Computed values

- BaSrPH (P21/c): r2SCAN+rVV10 density 3.96 g/cc, energy above the lowest-energy combination of other phases 20 meV per atom, E_coh per atom 3.57 eV per atom
- Ti4TaN5 (I4/m): DFT (r2SCAN) density 7.55 g/cc, energy above the lowest-energy combination of other phases 46 meV per atom, E_coh per atom 6.83 eV per atom, density of states at the Fermi energy 0.40 per eV per atom
- Tm2O3 (R-3c): DFT (r2SCAN) density 9.37 g/cc, energy above the lowest-energy combination of other phases 49 meV per atom; vs experiment: Tm2O3 (Ia-3): density 8.9 g/cm³
- YCo3O6 (C2/m): DFT (r2SCAN) density 5.60 g/cc, energy above the lowest-energy combination of other phases 5 meV per atom, E_coh per atom 5.50 eV per atom
- HgSnF6 (R-3): DFT (r2SCAN) density 5.91 g/cc, energy above the lowest-energy combination of other phases -32 meV per atom, E_coh per atom 3.42 eV per atom
- Rh3In3Ge4 (Im-3m): DFT (r2SCAN) density 8.60 g/cc, energy above the lowest-energy combination of other phases -22 meV per atom, E_coh per atom 4.31 eV per atom, density of states at the Fermi energy 0.25 per eV per atom
- cubic perovskite BaFeO3: r2SCAN+U density 6.44 g/cc, energy above the lowest-energy combination of other phases 47 meV per atom, density of states at the Fermi energy 0.17 per eV per atom; vs experiment: BaFeO3 (perovskite type): density 6.303 g/cm³ (X-ray cell volume)
- alpha-NaVO3 (C2/c): r2SCAN+rVV10 density 3.01 g/cc, energy above the lowest-energy combination of other phases -38 meV per atom, E_coh per atom 5.44 eV per atom; vs experiment: density 2.91 g/cm³ (α, monoclinic, single crystal, directly measured)
- AlV3O6F2 (Cm): r2SCAN+U density 3.83 g/cc, energy above the lowest-energy combination of other phases 58 meV per atom, density of states at the Fermi energy 0.10 per eV per atom
- Lu2Cu6ScIn3O12 (P-31m): r2SCAN+U density 6.58 g/cc, energy above the lowest-energy combination of other phases 17 meV per atom
- GeSiO(PO4)2 (P1): DFT (r2SCAN) density 2.95 g/cc, energy above the lowest-energy combination of other phases -5 meV per atom, E_coh per atom 5.53 eV per atom
- BiMnCrO5 (Pbam): r2SCAN+U density 7.08 g/cc, energy above the lowest-energy combination of other phases 37 meV per atom, density of states at the Fermi energy 0.27 per eV per atom
- MgSi7C7 (P3m1): DFT (PBEsol) density 3.14 g/cc, energy above the lowest-energy combination of other phases 38 meV per atom
- SrCo2Al9 (Cmc21): DFT (r2SCAN) density 3.70 g/cc, energy above the lowest-energy combination of other phases 197 meV per atom, E_coh per atom 3.83 eV per atom, density of states at the Fermi energy 0.43 per eV per atom; vs experiment: SrCo2Al9 (P6/mmm): density 3.49 g/cm³ (single crystal, measured density)
- Ba2Sr2NiCrOs2O12 (R-3m): DFT (r2SCAN) density 7.59 g/cc, energy above the lowest-energy combination of other phases 5 meV per atom, E_coh per atom 5.55 eV per atom, density of states at the Fermi energy 0.29 per eV per atom
- Mn3NbO8 (P2): r2SCAN+U density 5.31 g/cc, energy above the lowest-energy combination of other phases 39 meV per atom, density of states at the Fermi energy 0.01 per eV per atom
- K3InSn (Cmc21): r2SCAN+rVV10 density 2.79 g/cc, energy above the lowest-energy combination of other phases -6 meV per atom, E_coh per atom 2.02 eV per atom, density of states at the Fermi energy 0.11 per eV per atom
- SnGeBr8 (F-43m): r2SCAN+rVV10 density 3.93 g/cc, energy above the lowest-energy combination of other phases 24 meV per atom, E_coh per atom 2.62 eV per atom
- KNaRuOsO6 (R-3): r2SCAN+rVV10 density 5.80 g/cc, energy above the lowest-energy combination of other phases 21 meV per atom, E_coh per atom 4.90 eV per atom
- B2 HfCo (Pm-3m): DFT (PBEsol) density 13.05 g/cc, energy above the lowest-energy combination of other phases 39 meV per atom, density of states at the Fermi energy 1.18 per eV per atom
- MgBe2H6 (P-31m): DFT (r2SCAN) density 1.31 g/cc, energy above the lowest-energy combination of other phases 78 meV per atom, E_coh per atom 2.66 eV per atom
- LiMgGa (Pnma): DFT (r2SCAN) density 3.17 g/cc, energy above the lowest-energy combination of other phases 57 meV per atom, E_coh per atom 2.25 eV per atom, density of states at the Fermi energy 0.23 per eV per atom
- ZrI3 (Pmmn): r2SCAN+rVV10 density 5.11 g/cc, energy above the lowest-energy combination of other phases -57 meV per atom, E_coh per atom 3.70 eV per atom; vs experiment: ZrI3 (phase not stated): density 5.18 g/cm³
- ScTaO4 (I41md): DFT (r2SCAN) density 6.76 g/cc, E_coh per atom 7.34 eV per atom